{"formula": "the aqueous equilibrium [Cu(C2H3O2)2(H2O)3] + C2H3O2⁻ ⇌ [Cu(C2H3O2)3(H2O)2]⁻ + H2O", "case": "ligand, in any protonation state: acetate", "xc": "PBE0-D3(BJ)/SMD//B3LYP-D4 with no outer waters", "remark": "the same calculation in ωB97M-V/SMD missed its lab check; the method's mean absolute error on like measurements is 10.0 log units", "log10 of the stability constant at 25 °C": 3.9}
{"formula": "amorphous oxide with a metal composition of In:Ga:Zn = 3:2:1", "case": "O atom (bonded to 3 In and 1 Ga; to 3 In without the defect; 3.51 Å from the defect) at an O vacancy (charge 0; the missing O was bonded to 1 In, 1 Ga and 2 Zn; nearest metals Ga at 1.7 Å, Zn at 2.0 Å, In at 2.4 Å, Zn at 2.5 Å and Ga at 3.2 Å)", "xc": "DFT-r2SCAN", "remark": "such values missed their lab check; a learned potential made the glass", "oxygen-17 quadrupolar coupling C_Q [MHz]": -2.06, "η (EFG)": 0.41}
{"formula": "the aqueous cleavage of the Ti-O bond of Ti(OH)3-OTi(OH)3 (a cluster model of TiO2) by OH⁻", "case": "4 further explicit waters, etchant at 1 mol/L, hydrolysis", "xc": "LC-ωPBE-D3(BJ)/SMD//B3LYP-D4", "remark": "this method missed its lab check; the change with temperature is unreliable; the metal has fewer neighbors than in many solids, so may react far more easily than its film; the metal may hold too few waters; ωB97M-V's barriers on metals are below measured ones; forms with a further bridge, which can be much lower, were left out", "log10 of the per-bond transition state theory rate in s⁻¹ at 80 °C in 1 M etchant": 7.2}
{"formula": "vapor-phase abstraction reaction of Ga(C2H5)3 with chlorine atoms producing Ga(C2H4)(C2H5)2 and HCl", "xc": "PW6B95-D3(BJ)//ωB97X-D3(BJ)", "enthalpy of reaction at 298 K [kJ/mol]": -66.7}
{"formula": "HfZrO4", "sg": "Pc", "case": "F_O–W_Hf complex, polar orthorhombic phase, Hf and Zr in alternate (001) planes, charge -1, spin 1, on the O site with 2 Hf and 1 Zr at a mean 2.11 Å, about C1 symmetry, nucleus: Zr with 7 O at 2.04 to 2.28 Å, 3.39 Å from the atom with the most spin", "xc": "r2SCAN on HSE06 geometries", "remark": "hardly checked against measurements for such a metal; the isotropic part lacks core polarization; in a test radical the isotropic part was over 25% off the all-electron value", "Zr-91 spin-dipolar hyperfine constant A_dip (A∥ = A_iso + 2A_dip) [MHz]": 0.49}
{"formula": "defective α-AlF3(01-12) surface with one AlF3 added as an ad-unit", "case": "ligand transfer F* + BBr3 → Br* + BFBr2, which hands Br to the added Al atom (originally bonded to 5 F), 1.92 nm² surface cell", "xc": "ωB97M-V//r2SCAN+rVV10", "remark": "not checked against measurements", "relative energy of the most stable bound configuration found, referenced to the separated reactants [eV]": -1.60, "E(separated products) − E(most strongly bound state found) [eV]": 1.21}
{"formula": "Si(100)-(2×1) with the dangling bond of every dimer atom saturated by one H", "case": "surface Si atom (bonded to H and 2 Si; 0.1 Å above the adsorbate-free surface's top heavy atom) beside adsorbed atomic H, 0.85 nm⁻² coverage", "xc": "HSE06 ΔSCF on r2SCAN+rVV10 geometries", "remark": "its lab check passed, but had no case like this; a bond of the surface opens; less sure, as electrons probably drifted into a level that the hole pulls down", "Si 2p3/2 BE (vs. E_vac of the adsorbate-free surface, one-point calibration to experiment) [eV]": 104.17, "Si 2p3/2 core-level shift with respect to the substrate line [eV]": 0.25}
{"formula": "a-InZnO (In:Zn = 5:1)", "case": "O atom (bonded to 3 In; 3.40 Å from the defect) at an O vacancy with one H 3.7 Å away (charge -1; as H on metal; the missing O was bonded to 3 In; the metals nearest to the vacant site are In at 1.9 Å, In at 2.0 Å, In at 2.4 Å, In at 2.7 Å and Zn at 4.0 Å)", "xc": "DFT-r2SCAN", "remark": "not checked against measurements; a learned potential made the glass; the structure isn't a minimum in HSE06; it may ionize in a larger cell; metals trap two of the electrons, and in HSE06 such forms are almost never as stable as charge +1; without the cell's charged background, about 0.2 eV higher per unit of positive charge; with the core hole its sign may differ", "initial-state O 1s binding energy relative to the average for oxygen in the defect-free film [eV]": 0.15, "initial-state O 1s core-level shift (CLS) from the same atom's binding energy in the pristine structure [eV]": 0.00}
{"formula": "monoclinic InGaZnO4", "sg": "P2/m", "case": "Li_Zn–W_In complex, Ga and Zn ordered in rows, charge 0, spin 1, on the In site with 6 O at a mean 2.19 Å, about C1 symmetry", "xc": "r2SCAN on HSE06 geometries", "remark": "sensitive to the k-mesh", "integrated spin density summed over all Ga sites [electrons]": 0.01, "integrated spin density summed over all In sites [electrons]": 0.09, "integrated spin density summed over all Li sites [electrons]": 0.00, "integrated spin density summed over all O sites [electrons]": 0.41, "integrated spin density summed over all W sites [electrons]": 1.49, "integrated spin density summed over all Zn sites [electrons]": 0.01}
{"formula": "(Mg, Zr)-codoped w-GaN with Mg on 16.7% and Zr on 16.7% of cation sites", "case": "-2% biaxially strained (0001) film, disorder represented by a single Ga32Mg8Zr8N48 SQS, concerted polarization flip through the flat-layered hexagonal structure", "xc": "DFT-r2SCAN", "remark": "not checked against measurements", "ferroelectric switching energy barrier [meV per formula unit]": 440.9, "energy of the polarization-reversed state with respect to the starting state, for a fixed dopant arrangement [meV per formula unit]": -1.0, "spontaneous polarisation along c, taken as half the switched charge [μC cm⁻²]": 128.4}
{"formula": "a single P adatom on Hf(0001)", "xc": "DFT-PBEsol", "remark": "the same calculation in r2SCAN+rVV10 missed its lab check on barriers", "lowest hopping diffusion barrier [eV]": 0.108}
{"formula": "CF2 on hydroxylated monoclinic ZrO2(001) with 7.5 bridging OH per nm²", "case": "molecularly adsorbed at 0.93 per nm²", "xc": "rev-vdW-DF2//r2SCAN+rVV10", "remark": "not checked against measurements; at best metastable, as a reacted form is lower in r2SCAN+rVV10", "adsorbate binding energy Eb (more negative = stronger binding) [eV]": -1.33}
{"formula": "a-GaZnO (Ga:Zn = 1:5)", "case": "O atom (bonded to 1 Ga and 3 Zn; 2.97 Å from the defect) at interstitial H (charge -1; as H on metal; nearest metals Zn at 1.6 Å, Zn at 1.7 Å, Zn at 2.4 Å, Zn at 2.4 Å and Zn at 3.0 Å)", "xc": "LAK on r2SCAN geometries", "remark": "such values missed their lab check; a learned potential made the glass; usually not the lowest form at this charge", "oxygen-17 quadrupolar coupling C_Q [MHz]": -2.52}
{"formula": "bare monoclinic-phase HfO2 (001) substrate", "case": "F atom (bonded to W, and to 2 Hf of the surface; one of 2 alike) of intact adsorbed WF6, 0.95 nm⁻² coverage", "xc": "PBEsol ΔSCF on r2SCAN+rVV10 geometries", "remark": "not checked against measurements; the surface is metastable, as it has a lower form; at best metastable, as a reacted form is lower; a bond of the surface opens", "F 1s core-level shift (CLS) from the line of F bound to W in gas-phase WF6 [eV]": -1.46}
{"formula": "hydroxylated (101) face of α-cristobalite SiO2 with 4.9 OH nm⁻² present as single silanols", "case": "band of the Si-O stretch of OH bonded to Hf and Si (mixed with the C-C stretch of CH3 bonded to C; one mode per cell) at the reacting site after the step O-H* + Hf(OiPr)4 → O-Hf(OiPr)3* + iPrOH, cell area 1.6 nm²", "xc": "r2SCAN+rVV10", "remark": "the product may have lower forms", "bond length averaged over the stretching bonds [angstrom]": 1.659, "longitudinal interatomic force constant (Cartesian IFC) of the bond [eV/Å²]": 21.1, "weight of the assigned motion in the band [%]": 64}
{"formula": "hydrogenated amorphous silicon, with 10% H (modelled as H12Si108)", "case": "reaction Si-Si + CH3OH → Si-OCH3 + H-Si of one molecule with one Si-Si bond, at one 2.43 Å bond picked for a low product, with the attacked Si bonded to 4 Si, and the leaving Si to 4 Si at angles of 62°, 91° and 119° to the bond", "xc": "r2SCAN+rVV10", "remark": "a learned potential made the glass", "calculated electronic gap of the cell at k = 0 before the gas molecule enters [eV]": 1.17, "calculated band gap Eg of the simulation cell (Γ point, pre-reactive complex) [eV]": 1.05, "calculated cell bandgap at the Γ point after the reaction [eV]": 1.19}
{"formula": "reaction Si2Cl6* → 2 SiCl3* on Si-terminated tetragonal MoSi2(112) precovered with 6.5 Cl per nm²", "case": "surface cell area 1.24 nm²", "xc": "harmonic transition-state theory on RPBE//rev-vdW-DF2", "remark": "the surface itself rearranges; the layer rearranges into a higher form than its reference, and a lower one may exist; may include a further rebuilding of the surface; a lower path, on which other bonds change too, may exist; may be too fast, as any rise to the separated fragments isn't counted; the reactant is unbound in this method, so this means little", "log10(k1/s⁻¹), forward step, T = 200 °C": -47.7, "log10(k1/s⁻¹), forward step, T = 300 °C": -37.5, "log10(k1/s⁻¹), forward step, T = 400 °C": -30.3}
{"formula": "Nb2N", "sg": "P-31m", "case": "Rh on N's site, the lowest of the inequivalent sites", "xc": "DFT-r2SCAN", "remark": "not checked against measurements", "solution energy of Rh relative to bulk Rh and N2 [eV]": 6.50}
{"formula": "a free-standing (001) film of 6 cation layers cut from monoclinic (P21/c) ZrO2", "case": "2×1 cell, bare, doped with 1 Ba for Zr and 1 O vacancy per 54 Å² cell, dopants in the second cation layer", "xc": "r2SCAN+rVV10", "remark": "not checked against measurements; includes a lasting rearrangement of the host; the k-mesh can miss a band edge", "vacuum level on the side nearer the dopants minus the valence band edge energy [eV]": 7.59, "energy from the valence band maximum to the vacuum level at the far face [eV]": 8.11, "χ (dopant-side surface) [eV]": 3.32, "EEA at the face opposite the dopant side [eV]": 3.83, "calculated band-gap energy (counting any surface states) [eV]": 4.3}
{"formula": "SiH3Cl* → SiH2Cl* + H* over Si-terminated NiSi2(111) in the presence of 1.7 PF3 per nm²", "case": "surface cell area 1.15 nm²", "xc": "rev-vdW-DF2", "remark": "this method missed its lab check on clean surfaces' barriers", "activation energy (Ea) relative to the adsorbed reactant state [eV]": 0.65, "transition-state energy referenced to the vapor-phase reactant [eV]": 0.33, "ΔΔE_TS (covered − clean, each vs. gas phase) [eV]": 0.10}
{"formula": "antipolar orthorhombic (Pbca) ZrO2 with Se on 1.56% of the anion sites", "case": "stress-free, Zr32O63Se cell", "xc": "DFT (LDA)", "remark": "not checked against measurements", "shortest axis of the pseudocubic unit cell [angstrom]": 5.010, "pseudocubic lattice parameter bpc, with apc ≤ bpc ≤ cpc [angstrom]": 5.043, "longest pseudocubic axis [angstrom]": 5.233}
{"formula": "amorphous Ga-Zn oxide (Ga:Zn = 1:1)", "case": "O atom (neighbours Ga at 1.85 Å (which has 4 O), Ga at 1.91 Å (4 O), Zn at 2.11 Å (4 O); 1.55 Å from the defect) at an O vacancy (charge +2; the missing O was bonded to 2 Ga and 2 Zn; nearest metals Ga at 1.8 Å, Ga at 2.0 Å, Zn at 2.1 Å, Zn at 2.6 Å and Zn at 3.4 Å)", "xc": "LAK on r2SCAN geometries", "remark": "such values missed their lab check; a learned potential made the glass", "oxygen-17 quadrupolar coupling C_Q [MHz]": 4.63, "η (EFG)": 0.38}
{"formula": "NiSi", "sg": "Pnma", "case": "free-standing 3 nm thick (010) film, 18 atomic layers, with 3.5 N atoms/nm² adsorbed in an ordered layer on the top face", "xc": "RPBE on rescaled r2SCAN geometries", "remark": "not checked against measurements", "adsorption energy per N atom relative to ½ N2 (negative = bound, no ZPE) [eV]": -0.60}
{"formula": "amorphous Al2O3 on amorphous InGa3Zn2O8", "case": "In atom (bonded to 6 O at 2.05 to 2.49 Å; 2.5 Å from the defect's centre; 1.5 Å into the amorphous InGa3Zn2O8 from the interface) at an O vacancy with added 2 H (charge +2; 0.1 Å into the amorphous Al2O3 from the interface) in a stack", "xc": "HSE06 ΔSCF", "remark": "atoms' shifts narrowly missed their lab check; one small model of the interface; includes a wider rearrangement of the stack", "In 3d core-level shift relative to the same atom in the defect-free structure [eV]": 0.83}
{"formula": "Rh(hfac)(CO)2 adsorbed on Rh(211) precovered with 5.6 CH3 per nm²", "case": "1.78 nm² cell, hfac: hexafluoroacetylacetonate", "xc": "rev-vdW-DF2", "longest carbon-fluorine bond length in the adsorbate [angstrom]": 1.36}
{"formula": "B1-phase ZnS with Mg occupying 41.7% of cation sites", "case": "stress-free, Zn28Mg20S48 SQS supercell, one configuration", "xc": "r2SCAN+rVV10", "mean net Bader charge of Zn [e]": 1.06, "mean net Bader charge of Mg [e]": 1.70, "mean net Bader charge of S [e]": -1.33}
{"formula": "Si3N4 on polar GaN surfaces", "case": "N atom (bonded to 3 Si at 1.75 to 1.95 Å; 2.4 Å from the defect's centre; 3.6 Å into the amorphous Si3N4 from the interface at the N face (000-1) of GaN) at interstitial H (charge +1; 1.9 Å into the amorphous Si3N4 from the interface at the N face (000-1) of GaN) in a stack", "xc": "r2SCAN ΔSCF on HSE06 geometries", "remark": "atoms' shifts narrowly missed their lab check; one small model of the interface; includes this model's interface dipole", "EB(N 1s) − ⟨EB⟩(N 1s inside defect-free GaN) [eV]": 1.30}
{"formula": "Mo(110)/w-Al0.67Sc0.33N(0001)/Mo(110) capacitor in short circuit", "case": "8 cation planes thick, ordered alloy with zigzag chains of the rarer cation, bcc Mo strained to fit the film, abrupt single-domain model, with Ta in place of the metal of the electrode's first plane at its top interface, polarized away from the top interface", "xc": "r2SCAN+rVV10", "remark": "not checked against measurements", "zero-field out-of-plane polarisation of the structure at the film centre, referenced to the layered hexagonal structure [μC cm⁻²]": 110.5, "displacement field D in the middle of the film [μC cm⁻²]": 112.6, "out-of-plane strain εzz in the middle of the film (vs. bulk at the same in-plane lattice constants) [%]": 0.5, "bulk ⟨Δz⟩ (mean out-of-plane polar cation–anion offset) [angstrom]": 0.50}
{"formula": "bare θ-TaN(0001), ending in Ta", "case": "surface Ta atom (bonded to 3 N, and to Cl and Mo of the adsorbate; level with the adsorbate-free surface's top heavy atom) beside reacted MoCl5 (split into Cl2Mo (on Ta) and 3 × Cl (on Ta)), 1.12 nm⁻² coverage", "xc": "RPBE ΔSCF on r2SCAN+rVV10 geometries", "remark": "its lab check passed, but had no case like this; the surface is metastable, as it has a lower form; other products may be lower", "Ta 4f7/2 core-level shift with respect to the substrate line [eV]": -0.84}
{"formula": "O2 on GaN(10-10) with each top-layer Ga capped by one F and each top-layer N by one H", "case": "molecularly adsorbed at 1.01 per nm²", "xc": "HSE06-D3//r2SCAN+rVV10", "remark": "not checked against measurements; at best metastable, as a reacted form is lower in r2SCAN+rVV10", "adsorbate binding energy Eb (more negative = stronger binding) [eV]": -0.15}
{"formula": "cubic Y2O3", "case": "Si_Y–Zr_Y complex, charge -2, on the Y site with 6 O at 2.25 to 2.33 Å and the Y site with 6 O at 2.28 Å, atom: Si with 2 O at 1.77 to 1.81 Å, part of the defect", "xc": "HSE06 ΔSCF on r2SCAN geometries", "remark": "such values missed their lab check; the frozen core may make Si's shifts 10 to 20% too large", "Si 2p XPS chemical shift vs. Si on the Y site (q = +1) [eV]": -4.22}
{"formula": "tetragonal Al3Hf", "sg": "I4/mmm", "case": "free-standing (112) slab, 1.41 nm thick,, D0₂₂ structure, 6 atomic layers, 300 K, current along [11-1]", "xc": "DFT-r2SCAN", "remark": "not checked against measurements", "ballistic conductance per unit width G/W [G₀/nm]": 6.44, "conductance per unit cross-section in the ballistic limit [×10¹⁵ S/m²]": 0.354, "bulk-normalized ballistic conductance per area": 0.730, "conductivity relative to bulk at the same constant relaxation time": 0.430}